Computed values

At the r2SCAN+rVV10 level, polar orthorhombic (Pca21) ZrO2 with Lu on 6.25% of the cation sites and compensating vacancies on 1.56% of the O sites ((001) film at +2% biaxial strain, one quasi-random Zr30Lu2O63 cell) (remark: not checked against measurements) shows a calculated band gap (counting any defect levels) of 3.72 eV.